First-principles data

| formula | symmetry | theory | remark | enthalpy of formation [eV per atom] |
|---|---|---|---|---|
| InAlPSb | R3m | vdW-DF-cx | doubtful: it includes the strain energy of another functional's geometry | -0.15 |